Simulation summary

With HSE06, we obtain for nitrogen substituting for oxygen near the interface of amorphous Al2O3 on amorphous InGa3Zn2O8 (a-InGa3Zn2O8 side, 2.5 Å from interface 1, local coordination 2 Ga + 2 Zn) (remark: one site in one model; the glass itself may hold the carrier; includes a wider rearrangement of the stack; not converged with the cell's size; an unsure charge correction; this method missed its lab check) a transition level above valence band of amorphous InGa3Zn2O8 (+5/-1) of 2.22 eV, a transition level below conduction band of amorphous InGa3Zn2O8 (+5/-1) of 0.64 eV, a transition level above valence band of amorphous Al2O3 (+5/-1) of 1.97 eV and a transition level below conduction band of amorphous Al2O3 (+5/-1) of 3.46 eV.
Calculations on nitrogen substituting for oxygen near the interface of amorphous HfO2 on amorphous InGa3Zn2O8 (a-HfO2 side, 1.9 Å from interface 1, local coordination 3 Hf + 1 Zn) with HISS (remark: one site in one model; includes a wider rearrangement of the stack; not converged with the cell's size; the same calculation in HSE06 missed its lab check) yield a transition level above valence band of amorphous InGa3Zn2O8 (+5/+4) of 2.31 eV and a transition level above valence band of amorphous InGa3Zn2O8 (+4/-1) of 3.35 eV.